Simulation summary

Np2O2Se [P-3m1] by HSE06 => calculated smallest direct band-gap energy Eg,dir 2.01 eV
Cs₂RbNpBr₆ [No. 14] by HSE06 => calculated smallest direct band-gap energy Eg,dir 3.83 eV
CoGeO₃ [No. 15] by HSE06 => calculated smallest direct band-gap energy Eg,dir 2.93 eV
C₁₂H₁₇NO₅S [No. 2] by HSE06 => calculated smallest direct band-gap energy Eg,dir 5.02 eV, calculated energy gap including spin-orbit interaction 5.00 eV
Li₂BaBr₄ [No. 122] by r2SCAN+rVV10 => calculated smallest direct band-gap energy Eg,dir 5.18 eV
EuSb₂F₁₂ [No. 5] by HSE06 => calculated smallest direct band-gap energy Eg,dir 1.37 eV
K5MnCl8 [Cmmm] by HSE06 => calculated smallest direct band-gap energy Eg,dir 2.02 eV
LiFeV(PO4)2F2 [P1] by HSE06 => calculated smallest direct band-gap energy Eg,dir 3.12 eV
Ba5SnTe6 [C2/m] by HSE06 => calculated smallest direct band-gap energy Eg,dir 2.52 eV, calculated energy gap including spin-orbit interaction 2.18 eV, calculated minimum direct band gap with spin-orbit coupling 2.42 eV
C8H12CuN2O8S2 [P21/c] by HSE06 => calculated smallest direct band-gap energy Eg,dir 4.40 eV
C26H38N6S2 [P-1] by HSE06 => calculated smallest direct band-gap energy Eg,dir 4.59 eV, calculated energy gap including spin-orbit interaction 4.55 eV
La₄MnSe₇ [No. 8] by HSE06 => calculated smallest direct band-gap energy Eg,dir 1.79 eV